Calculated properties

(1 0 0)-oriented Ir2NiO6 surface (P42/mnm, tetragonal), d_slab = 8.9 Å; PBEsol; D(E) averaged from about 0.2 eV below to about 0.2 eV above EF 0.663 states/eV per atom; spin polarisation near the Fermi level -7.95 %; maximum atom-resolved spin moment 0.858 μ_B
Pb2CdSe2Te (Immm, orthorhombic), neutral antisite Te on the Se sublattice, relative to the pure elements, supercell of 30 atoms; r2SCAN+rVV10; E_f 0.44 eV
cubic niobium stannide, Ag on the Nb site, 1/24 substitution; r²SCAN; a-axis lattice constant 5.302 Å; ⟨d⟩ from the doped site to its 14 NNs 3.120 Å; relative variation of the volume per atom -0.103 %
In4Ga2PAs5 (P1), neutral In vacancy (site 1 of 4), 36-atom cell, from the pure elements; r²SCAN; E_f 3.66 eV
Ag3BiSe4 (C2/m), Sb substituting for Se (next to 4 Ag and 2 Bi), 1 in 16; PBEsol; substitution energy E_sub 0.60 eV
Ag2HgSiS2Se2 (C2, monoclinic), Sb on the Se site, 1/8 substitution; r2SCAN+D3(BJ) (remark: doubtful); total magnetic moment per cell 0.333 μ_B; maximum atom-resolved spin moment 0.080 μ_B
(1 1 0)-oriented NiAu2Zn surface (P4mm, tetragonal), d_slab = 6.0 Å; PBEsol; electron work function 5.03 eV
Nb6FeSn2 (P31m), Cd substituting for Sn, 1 in 6; optB88-vdW (remark: doubtful: it includes the strain energy of another functional's geometry); substitution energy E_sub 1.00 eV
Nb6Mo5Ge (Immm); HSE03; D(E) averaged from about 0.4 eV below to about 0.4 eV above EF 0.513 states/eV per atom
(11-20)-oriented NaFeH3 surface (P63/mmc, hexagonal), d_slab = 10.0 Å; PBEsol; z_max − z_min of the slab's atomic positions 9.504 Å; minimum nearest-neighbour distance 1.670 Å
CdSnSiO5 (C2/c, monoclinic); LDA; theoretical largest energy gap near the Fermi level 2.270 eV; theoretical electronic gap between occupied and empty levels 2.270 eV
NbPtS3Se (Pm, monoclinic); LDA; D(E) averaged from about 0.4 eV below to about 0.4 eV above EF 0.452 states/eV per atom
MgTi4S8 (R-3m, rhombohedral), N on the S site (3-fold site), 1/32 substitution; HSE03; D(E) averaged from about 0.4 eV below to about 0.4 eV above EF 0.339 states/eV per atom
(10-10)-oriented Ca3ZnAl3Sn2 surface (P-62m, hexagonal), d_slab = 18.8 Å; LDA; electron work function 3.26 eV
ordered Sn0.25Si0.75 (P1, triclinic); SCAN0; theoretical energy gap 1.92 eV
TiGeSe6 (P-1), V substituting for Ti, 1 in 4; HSE06+D3(BJ); theoretical largest energy gap near the Fermi level 0.888 eV; theoretical electronic gap between occupied and empty levels 0.888 eV; total magnetic moment per cell 1 μ_B; maximum atom-resolved spin moment 1.246 μ_B
CaZn2GaAl (Imm2, orthorhombic); r²SCAN; ΔEf -0.38 eV atom⁻¹
NaClF2 (R-3m, rhombohedral); HSE06; theoretical energy gap 4.31 eV
Mn3Al10 (P63/mmc, hexagonal), Co on the Al site (12-fold site), 1/20 substitution; r²SCAN (remark: doubtful); substitution energy E_sub 0.09 eV
Al4NP2As (Pmm2); HSE06; theoretical largest energy gap near the Fermi level 1.537 eV; theoretical electronic gap between occupied and empty levels 1.537 eV
bcc niobium metal, substitutional Zn dopant, 1/32 substitution; LDA; D(E) averaged from about 0.4 eV below to about 0.4 eV above EF 1.346 states/eV per atom
(1 1 0)-oriented Pt3PdNi4 surface (P4mm, tetragonal), d_slab = 9.5 Å; PBEsol; net spin moment 0.53 μB per atom
Cu4TeSe5 (Pmmn); r²SCAN; a-axis lattice constant 7.692 Å; cell parameter along the b axis 8.288 Å; cell parameter along the c axis 6.575 Å
VCrCl4I2 (C2/m, monoclinic); rVV10 (remark: not the ground state); V/N 28.0 Å3/atom
HfW2TiO8 (Imm2), (100) surface, 10.1 Å film; HSE06; theoretical energy gap 0.00 eV
BeV2O6 (C2, monoclinic), N on the O site (site 3 of 3), dopant: N, 8.33%; r2SCAN+D3(BJ); total magnetic moment per cell 1 μ_B; maximum atom-resolved spin moment 0.672 μ_B
WSnS4 (C2/m); r2SCAN+D3(BJ); average layer spacing d_avg 5.968 Å
PdTeI (P42/mmc, tetragonal), Se on the Te site, 1/8 substitution; HISS (remark: doubtful: the cells may differ in a second way, such as a distortion that only some of them made, so their differences needn't come from the stated change); D(E) averaged from about 0.4 eV below to about 0.4 eV above EF 0.117 states/eV per atom
(1 0 0)-oriented LuAlSi surface (Cmcm, orthorhombic), d_slab = 7.9 Å; N12 (remark: doubtful); D(E) averaged from about 0.2 eV below to about 0.2 eV above EF 0.467 states/eV per atom
Sc2PtSn, (110)-oriented slab, ≈9-Å-thick layer, indices in the ordered crystal's lattice basis; PBEsol; electron work function 3.76 eV
BaPt2InSn (P21/m, monoclinic); WC (remark: doubtful: it includes the strain energy of another functional's geometry); ΔEf -0.75 eV atom⁻¹
(10-10)-oriented Sr2Zn6Ga3 surface (P-62m, hexagonal), d_slab = 20.0 Å; HSE06; electron work function 3.23 eV